Computed values

formula, system, method, remark, result
bare ruthenium(0001), "reaction Ru(tmm)(CO)3 → C7H5O3Ru* + H* (by C-H scission; Ru(tmm)(CO)3 = tricarbonyl(trimethylenemethane)ruthenium) at a full inhibitor layer of benzoic acid (bound by PhCOOH → C7H5O2* + ½ H2; 1.9 per nm²), 1.57 nm² cell", rev-vdW-DF2//r2SCAN+rVV10, "not checked against measurements; the inhibitors move aside, over an unknown barrier", "energy of the transition state with respect to the separated reactants 1.43 eV; inhibitor-induced shift in transition-state energy (inhibited minus uninhibited surface, each at its best site) 4.46 eV; final-state energy with products adsorbed, relative to reactants at infinite separation 1.14 eV"
bare W(110), "reaction [C3H5O]* + MoCl5 → Cl* + [C3H5O]MoCl4 at a full inhibitor layer of acetone (bound by acetone → C3H5O* + ½ H2; 4.7 per nm²), 1.48 nm² cell", rev-vdW-DF2//r2SCAN+rVV10, not checked against measurements; the top may be a constrained point on the way into the layer, energy of the transition state with respect to the separated reactants -0.20 eV
"bare cubic TaN(100), distorted", "reaction Ta(NMe2)5 → Ta(NMe2)4* + NMe2* (Ta(NMe2)5 = pentakis(dimethylamido)tantalum) at a full inhibitor layer of acetic acid (bound by AcOH → C2H3O2* + ½ H2; 5.2 per nm²), 1.54 nm² cell", rev-vdW-DF2//r2SCAN+rVV10, "not checked against measurements; from a constrained structure, not a true saddle; its electronic state is in doubt; the ideal slab's distortion is peculiar to this cell", "energy of the transition state with respect to the separated reactants 3.97 eV; activation energy E_a referenced to the adsorbed state 4.45 eV; inhibitor-induced shift in transition-state energy (inhibited minus uninhibited surface, each at its best site) 5.98 eV"
amorphous SiO2 with 4.1 OH per nm², "reaction O-H* + Ru(tmm)(CO)3 → O-Ru(CO)3(tmm·H)* (Ru(tmm)(CO)3 = tricarbonyl(trimethylenemethane)ruthenium) at a full inhibitor layer of benzoic acid (bound by PhCOOH + OH* → C7H5O2* + H2O; 3.4 per nm²), less one molecule per cell,, 1.45 nm² cell", r2SCAN+rVV10, not checked against measurements; one patch of a glass that a learned potential made; the slab has a lower form, "energy of the transition state with respect to the separated reactants 1.19 eV; activation energy E_a referenced to the adsorbed state 2.01 eV; inhibitor-induced shift in transition-state energy (inhibited minus uninhibited surface, each at its best site) 1.02 eV; final-state energy with products adsorbed, relative to reactants at infinite separation 0.50 eV"
"aminated (001) surface of monoclinic HfO2 with bridging NH2 and OH densities of 3.8 and 3.8 nm⁻², respectively", "reaction N-H* + Ru(EtCp)2 → N-Ru(EtCp)* + EtCpH (Ru(EtCp)2 = bis(ethylcyclopentadienyl)ruthenium), 1.06 nm² cell", rev-vdW-DF2//r2SCAN+rVV10, r2SCAN+rVV10 missed its lab check on barriers; the slab has a lower form, energy of the transition state with respect to the separated reactants 1.74 eV
bare copper(110), "reaction Ru(EtCp)2 → Ru(EtCp)* + EtCp* (Ru(EtCp)2 = bis(ethylcyclopentadienyl)ruthenium), 1.08 nm² cell", r2SCAN+rVV10, this method missed its lab check on barriers; the saddle covers only part of the step, energy of the transition state with respect to the separated reactants -0.29 eV
bare TiN(100), "reaction Ru(tmm)(CO)3 → Ru(tmm)(CO)2* + CO* (Ru(tmm)(CO)3 = tricarbonyl(trimethylenemethane)ruthenium) at a full inhibitor layer of phenol (bound by phenol → C6H5O* + ½ H2; 5.6 per nm²), less one molecule per cell,, 1.78 nm² cell", r2SCAN+rVV10, "not checked against measurements; from a constrained structure, not a true saddle", "energy of the transition state with respect to the separated reactants 3.55 eV; activation energy E_a referenced to the adsorbed state 4.32 eV; inhibitor-induced shift in transition-state energy (inhibited minus uninhibited surface, each at its best site) 4.32 eV"
hexagonal La2O3(0001) surface with a hydroxyl density of 10.0 OH/nm², "reaction [C4H9S]* + Ru(tmm)(CO)3 → [C4H9S]Ru(tmm)(CO)2* + CO (Ru(tmm)(CO)3 = tricarbonyl(trimethylenemethane)ruthenium) at a full inhibitor layer of butanethiol (bound by BuSH + OH* → C4H9S* + H2O; 5.8 per nm²), less one molecule per cell,, 1.20 nm² cell", HSE06-D3(BJ)//r2SCAN+rVV10, "not checked against measurements; a higher saddle may lie on the way; a spectator ligand has slipped on or left its metal; an unconfirmed saddle; other bonds change too; the slab has a lower form; the surface has many forms, and lower ones may exist", energy of the transition state with respect to the separated reactants 2.75 eV; activation energy E_a referenced to the adsorbed state 3.38 eV
bare molybdenum(110), "reaction C8H18O3P* + H2 → OctPO3H2 + H* at a full inhibitor layer of octylphosphonic acid (bound by OctPO3H2 → PC8H18O3* + ½ H2; 5.9 per nm²), 1.54 nm² cell", r2SCAN+rVV10, this method missed its lab check on layers' densities and losses, "energy of the transition state with respect to the separated reactants 1.09 eV; final-state energy with products adsorbed, relative to reactants at infinite separation 1.09 eV; energy of the separated products relative to the separated reactants, with surface annealing 1.52 eV"
bare platinum(111), "reaction Ru(tmm)(CO)3 → C7H5O3Ru* + H* (by C-H scission; Ru(tmm)(CO)3 = tricarbonyl(trimethylenemethane)ruthenium) at a full inhibitor layer of acetic acid (bound by AcOH → C2H3O2* + ½ H2; 7.2 per nm²), 1.67 nm² cell", rev-vdW-DF2//r2SCAN+rVV10, "not checked against measurements; a structure isn't fully relaxed; an inhibitor lifts off the surface, over an unknown barrier; from a constrained structure, not a true saddle; includes a rearrangement of the surface; other bonds change too; the inhibitors move aside, over an unknown barrier", "energy of the transition state with respect to the separated reactants 3.61 eV; activation energy E_a referenced to the adsorbed state 3.89 eV; inhibitor-induced shift in transition-state energy (inhibited minus uninhibited surface, each at its best site) 5.94 eV"